crystal, space group, method, formation energy [eV per atom]
Al4As3P, P-43m, revPBE+D3(BJ), -0.39